With r²SCAN, we obtain for a (111)-oriented surface of niobium oxide (Nb6O) (P42/mnm) a surface formation energy of 2.20 J/m^2.

Calculations on copper niobium fluoride (CuNb3F18) (R-3) with r2SCAN+rVV10 (remark: the magnetic order is undecided) yield a total magnetic moment per atom of 0.09 Bohr magnetons per atom.

With r²SCAN, we obtain for niobium iron silicide (Nb8Fe13Si3) (P-3m1) a ΔEf of -0.27 eV per atom.

With HSE, we obtain for lutetium gold oxide (LuAuO2) (P63/mmc) a HSE06 minimum same-k energy spacing from the lowest conduction band to the next near the conduction band minimum (up to 5 eV) of 0.30 eV.